{"compound": "PaTiI6", "space_group": "P-31m, trigonal", "method": "r²SCAN+U+rVV10", "absolute value of the nuclear quadrupole coupling constant of iodine [MHz]": 315, "highest I NQR frequency [MHz]": 87.8}
{"compound": "PtSc7Br12", "space_group": "R-3, rhombohedral", "method": "HSE06", "calculated band-gap energy [eV]": 1.19}